| Formula | Symmetry | Case | Functional | Remark | Result |
|---|---|---|---|---|---|
| Mo5B3 | I4/mcm | (102) surface | the study of adsorption in HSE06+D4 (starting from r2SCAN's structures) | - | HSE06-D4 Ead of H -1.24 eV |
| triclinic Lu7Nb8CrC16 | P-1, no. 2 | - | PBEsol | - | maximum atomic magnetic moment μ_max 1.69 Bohr magnetons; saturation magnetic polarisation Js 0.00 T; modulus of the electron spin polarization P(EF) 0.00 %; energy of the lowest non-ferromagnetic order relative to the ferromagnetic state -10 meV per magnetic atom |
| Mg2HfO4 | C2/m | - | r2SCAN | - | heat of formation -3.24 eV per atom |
| fresnoite (Ba2TiSi2O8) | - | (210) slab | band alignment (HSE06, as a correction to r2SCAN) | from the mean of two faces 2.0 eV apart; about 0.8 eV less on a face of like energy; a learned potential puts a cut that couldn't be used 0.43 J/m² lower | HSE06 hole injection barrier from InP 1.85 eV; minimum carrier injection barrier from InP at the lowest-energy surface in HSE06 1.85 eV |
| orthorhombic BaMg5Ag2 | Immm, no. 71 | - | r2SCAN | - | total magnetic moment per atom 0.00 Bohr magnetons per atom |
| Sr4As2O | I4/mmm | - | r2SCAN | - | V/N 27.4 Å³ per atom |
| hexagonal NiSn | P63/mmc, no. 194 | (11-20) slab, spin-unpolarized | r2SCAN | - | γ_surf 1.37 J m⁻² |
| triclinic Na6ScNb3Si6O24 | P1, no. 1 | (10-1) slab | r2SCAN | - | γ_surf 1.02 J m⁻² |
| monoclinic Ti5VC3 | C2/m, no. 12 | - | r2SCAN | 73% if the elements aren't told apart | largest {hkl} Wulff area fraction 48.9 % |
| monoclinic Pb3(BO3)2 | C2/m, no. 12 | - | r2SCAN | - | shear modulus μ 16 GPa; modulus of elasticity in tension 42 GPa |
| La8Sc7IrO24 | P-1 | - | HSE06 | - | calculated Eg 4.09 eV |
| tetragonal CaIr2GaGe | I4mm, no. 107 | - | r2SCAN | - | total magnetic moment per atom 0.00 Bohr magnetons per atom |
| tetragonal cadmium diphosphide | - | N_i | r2SCAN | with the framework broken | binding energy (BE) of one additional N atom -1.54 eV |
| Sr8Sb4OF2 | I4/mmm | - | HSE06 | - | calculated minimum direct energy gap 1.54 eV |
| triclinic Hf15PtC8N8 | P1, no. 1 | - | r2SCAN | - | heat of formation -1.40 eV per atom |
| Ca2AsO3N | Pnma | - | HSE06 | - | calculated minimum direct energy gap 4.33 eV; calculated energy gap including spin-orbit interaction 4.33 eV |
| orthorhombic Zr3CTe | Cmcm, no. 63 | - | r2SCAN | - | shear modulus μ 72 GPa; modulus of elasticity in tension 183 GPa |
| orthorhombic Mg2CdSeS2 | Cmc21, no. 36 | - | r2SCAN | - | bulk modulus 56 GPa |
| orthorhombic Rb2Hg3Se4 | Ibam, no. 72 | - | HSE06 | - | calculated minimum direct energy gap 2.20 eV |
| orthorhombic Mg2ZnS3 | Cmc21, no. 36 | - | r2SCAN | - | total magnetic moment per atom 0.00 Bohr magnetons per atom |
| tetragonal TiVN2 | P4/mmm, no. 123 | - | r2SCAN | - | bulk modulus 283 GPa |
| monoclinic FeCoSi2 | P21, no. 4 | - | PBEsol | - | calculated density 6.65 g/cm3; ΔE vs. competing phases 9 meV/atom; DOS at the Fermi level 0.22 per eV per atom |
| Pb7CdTi12O32 | Cm | - | HSE06+D3 | - | heat of formation -2.54 eV per atom |
| trigonal Cd5Te4Se | P3m1, no. 156 | Li_i | r2SCAN+rVV10 | may include the filling of a band | binding energy (BE) of one additional Li atom 0.30 eV; insertion voltage for a single Li atom 0.30 V |
| KCuSn3 | I4mm | (112) surface | r2SCAN | - | γ_surf 0.45 J m⁻² |
| trigonal BiScTeO6 | P-31c, no. 163 | - | r2SCAN+rVV10, without spin-orbit coupling, averaged at 300 K, over all directions | - | ⟨mh*⟩ 0.66 m_0 |
| V2WO8 | Cm | - | HSE06 | - | calculated Eg 2.68 eV |
| cubic CaMo2O4 | Fd-3m, no. 227 | - | r2SCAN+U | - | V/N 13.7 Å³ per atom |
| InZr6N4 | Cmcm | - | r2SCAN | - | calculated density 7.27 g/cm3; ΔE vs. competing phases 87 meV/atom; atomization energy per atom 6.52 eV per atom; DOS at the Fermi level 0.42 per eV per atom |
| Mg2AlCr3S8 | R-3m | - | r2SCAN | - | total magnetic moment per atom 0.00 Bohr magnetons per atom |
| neodymium aluminum oxide perovskite | R-3c, no. 167 | - | r2SCAN | - | bulk modulus 207 GPa |
| monoclinic Ni3PdSi4 | P21/m, no. 11 | (012) slab, spin-unpolarized | r2SCAN | - | E_vac − EF 4.78 eV |